Simulation summary

GeSi$_{3}$ in C2/m (uniaxial ε_[100] = +1.5%, ε$_{⊥}$ = 0) was studied in HSE06@PBE, where its calculated band gap equals 1.0 eV.
Within PET-OMat-S (machine-learned potential), Si$_{3}$Sb$_{4}$ in P31c is found to have a volume of 30 Å³/atom.
Within WC, elpasolite Rb$_{2}$KFeF$_{6}$ is found to have a magnetic moment of 0.5 μB/atom.
Ti$_{3}$VO$_{6}$ in R3 (uniaxial strain ∥ [11$\bar{2}$0]: +1.5%) was studied in MACE-MPA-0 (machine-learned potential), where its volume equals 11 Å³/atom.